- CrVO4-type InPO4 [Cmcm], Cl on O's site, site 8f at 0 0.25 0.06: r²SCAN with HSE06 band edges emission bandwidth at 300 K for hole capture by a center of charge 0 0.78 eV
- ScPSe3S [P-1], interstitial Sc: r²SCAN+rVV10 with HSE06 band edges emission FWHM at 300 K for electron capture in charge state +2 0.29 eV
- calcium ferrite-type Al2MgO4, Mg-on-Al antisite, site 4c at 0.06 0.25 0.38: r²SCAN with HSE06 band edges (remark: further charges may be stable) emission FWHM at 300 K for electron capture in charge state 0 0.95 eV
- ordered GaSb0.125As0.875 [F-43m, no. 216], Sb-on-Ga antisite, site 16e at 0.62 0.62 0.62: DD-RSH-CAM (remark: further charges may be stable) emission bandwidth at 300 K for hole capture by a center of charge +1 0.24 eV
- Ag3NbSe2S2 [Cmm2], F on S's site: r²SCAN+rVV10 with HSE06 band edges emission bandwidth at 300 K for hole capture by a center of charge 0 0.36 eV
- ordered In0.5Ga0.5N [I-42d, no. 122], Ce atom occupying an In lattice site: r²SCAN with HSE06 band edges (remark: further charges may be stable) emission bandwidth at 300 K for hole capture by a center of charge 0 0.36 eV
- huntite-type Al3B4HoO12, Be atom occupying a B lattice site, site 9e at 0.44 0 0.5: r²SCAN with HSE06 band edges (remark: further charges may be stable) emission FWHM at 300 K for electron capture in charge state 0 0.85 eV
- AgCu2PS4 [Pmn2_1, no. 31], S self-interstitial: r²SCAN with HSE06 band edges emission bandwidth at 300 K for hole capture by a center of charge -2 0.25 eV
- AgZnGaTe3 [Cm], V on Zn's site: r²SCAN+rVV10 with HSE06 band edges emission FWHM at 300 K for electron capture in charge state +1 0.25 eV
- ordered MgTe0.5Se0.5 [P3m1, no. 156], Mg vacancy defect, site 1a at 0 0 0: r²SCAN+rVV10 with HSE06 band edges emission FWHM at 300 K for electron capture in charge state -1 0.37 eV
- BaO8P2Si [C2/m, no. 12], Al atom occupying a Si lattice site: r²SCAN with HSE06 band edges (remark: further charges may be stable) emission FWHM at 300 K for electron capture in charge state 0 0.94 eV
- double perovskite Ba2O6SbY, Ba vacancy defect: r²SCAN with HSE06 band edges (remark: further charges may be stable) emission FWHM at 300 K for electron capture in charge state -1 0.61 eV
- I4Na2Pb [Cmmm, no. 65], Te atom occupying an I lattice site, site 4g at 0.24 0 0: r²SCAN+rVV10 with HSE06 band edges emission FWHM at 300 K for electron capture in charge state 0 0.36 eV
- Ag2CdS4Sn [Pc, no. 7], S vacancy defect, site 2a at 0.37 0.15 1.0: r²SCAN+rVV10 with HSE06 band edges (remark: further charges may be stable) emission FWHM at 300 K for electron capture in charge state +2 0.37 eV
- S3Sb2 [C2/m, no. 12], Mn atom occupying a Sb lattice site, site 4i at 0.13 0 0.49: r²SCAN+rVV10 with HSE06 band edges (remark: further charges may be stable) emission FWHM at 300 K for electron capture in charge state 0 0.41 eV
- Cd4Te3S [Pmm2], V on Cd's site, site 1b at 0 0.5 0.06: r²SCAN+rVV10 with HSE06 band edges emission FWHM at 300 K for electron capture in charge state +1 0.32 eV
- scheelite-type CaO4Se, Co atom occupying a Ca lattice site: r²SCAN with HSE06 band edges (remark: further charges may be stable) emission bandwidth at 300 K for hole capture by a center of charge -2 0.75 eV
- GaInO4Zn [R3m, no. 160], Ce atom occupying a Zn lattice site: HSE (remark: further charges may be stable) emission bandwidth at 300 K for hole capture by a center of charge +1 0.69 eV
- YAlO3 [Pnma], Mn on Y's site: r²SCAN with HSE06 band edges emission FWHM at 300 K for electron capture in charge state 0 0.86 eV
- ordered In0.75Al0.25Sb [P-43m, no. 215], Sb-on-Al antisite: r²SCAN+rVV10 with HSE06 band edges emission FWHM at 300 K for electron capture in charge state +2 0.18 eV
- Br2Zn [I4_1/acd, no. 142], Br self-interstitial: r²SCAN+rVV10 with HSE06 band edges emission FWHM at 300 K for electron capture in charge state 0 0.61 eV
- LiNbO2 [P6_3/mmc, no. 194], F atom occupying an O lattice site: r²SCAN with HSE06 band edges (remark: further charges may be stable) emission bandwidth at 300 K for hole capture by a center of charge 0 0.49 eV
- CdSeTe4Zn4 [Imm2, no. 44], H interstitial: r²SCAN+rVV10 with HSE06 band edges emission FWHM at 300 K for electron capture in charge state 0 0.45 eV
- Al2SbAs [P-4m2], Mn on Al's site: r²SCAN+rVV10 with HSE06 band edges emission FWHM at 300 K for electron capture in charge state 0 0.23 eV
- MoNb2O8 [P1, no. 1], Fe atom occupying a Nb lattice site, site 1a at 0.37 0.13 0.26: r²SCAN with HSE06 band edges emission FWHM at 300 K for electron capture in charge state 0 0.66 eV
- Sr2GaTaO6 [I4/m], Ga on Sr's site: r²SCAN with HSE06 band edges emission FWHM at 300 K for electron capture in charge state 0 0.81 eV
- orthorhombic LaO3Rh, O vacancy defect, site 8d at 0.2 0.55 0.7: r²SCAN with HSE06 band edges (remark: further charges may be stable) emission bandwidth at 300 K for hole capture by a center of charge -1 0.27 eV
- orthorhombic O3SrZr [Pnma, no. 62], O self-interstitial: r²SCAN with HSE06 band edges emission FWHM at 300 K for electron capture in charge state -1 0.88 eV
- Se8Sn2Zr3 [C2/m, no. 12], vanadium atom occupying a Zr lattice site, site 4h at 0 0.26 0.5: r²SCAN+rVV10 with HSE06 band edges (remark: further charges may be stable) emission bandwidth at 300 K for hole capture by a center of charge -2 0.26 eV
- tetragonal O3PbTi [P4mm, no. 99], Fe interstitial: HSE (remark: further charges may be stable) emission FWHM at 300 K for electron capture in charge state +3 0.59 eV
- OZn [F-43m, no. 216], Cr atom occupying a Zn lattice site: r²SCAN with HSE06 band edges (remark: further charges may be stable) emission bandwidth at 300 K for hole capture by a center of charge +1 0.65 eV
- BaMgO7Te2 [Ama2, no. 40], F atom occupying an O lattice site, site 8c at 0.01 0.34 0.81: r²SCAN with HSE06 band edges emission bandwidth at 300 K for hole capture by a center of charge -1 0.62 eV